Calculated properties

Formula  Case  Theory  Remark  net Cu GPC at 400 °C [atoms/nm²]
thermal ALD of Cu on Cu(111) from [Cu(iPr-amd)]2, then AlH3(N(CH3)3)  doses: 10 Pa for 2 s then 100 Pa for 10 s, with 5 s purges, iPr-amd: N,N'-diisopropylacetamidinate  a mean-field microkinetic model on optB88-vdW//rev-vdW-DF2 (worse than guessing on published processes)  this model missed its lab check; the precursor already loosens a ligand as it lands; the model has no sink for the precursor's carbon, so any that stays limits growth; unlimited, CVD-like growth from an endless supply of gas, off the film's composition, with solid C favoured; the co-reactant alone keeps depositing its own metal  54000